Computed values

β-Ga2O3, gallium-site tantalum (Ta(Ga)), octahedral Ga site, charge +2 by PBEsol → d(Ta–O) for the 5th–6th nearest O atoms 2.08 angstrom, bond-stretching force constant k between Ta and its 5th through 6th closest O atoms 4.2 eV/Å²
c-In2O3, indium-site tantalum (Ta(In)), C2-symmetric In site, charge +2 by PBEsol → separation between the tantalum atom and each of its 4 nearest oxygen atoms 1.97 angstrom, radial force constant kr between Ta and each of its 4 nearest O neighbours 10.3 eV/Å², d(Ta–O) for the 5th–6th nearest O atoms 2.13 angstrom, bond-stretching force constant k between Ta and its 5th through 6th closest O atoms 3.0 eV/Å²